{"compound": "intermetallic CaIrGaSn", "space_group": "C2/m", "method": "r²SCAN", "Ca 3d PDOS at EF (states/eV/Ca atom)": 0.29, "Ir 5d PDOS at EF (states/eV/Ir atom)": 0.46, "Ga 4s PDOS at EF (states/eV/Ga atom)": 0.028, "Ga 4p PDOS at EF (states/eV/Ga atom)": 0.36, "Sn 5s PDOS at EF (states/eV/Sn atom)": 0.042, "Sn 5p PDOS at EF (states/eV/Sn atom)": 0.35}
{"compound": "ilmenite-type LiTaO3", "method": "r2SCAN shifted to the HSE06 gap", "RI at 589 nm (polarization ⊥ c)": 2.07, "refractive index for 589 nm light polarised parallel to the c-axis": 1.88, "measured": "LiTaO3 (R3c): refractive index 2.1366 (at 1058 nm, in the basal plane), refractive index 2.18 (at 630 nm, along c, 298 K)"}
{"compound": "InPS4", "space_group": "I-4", "method": "r²SCAN", "formation energy per atom [eV per atom]": -0.5}
{"compound": "tetragonal zircon BiVO4", "method": "r²SCAN", "average Bader volume per Bi atom [Å³]": 16.2, "average Bader volume per V atom [Å³]": 7.6, "average Bader volume per O atom [Å³]": 15.5}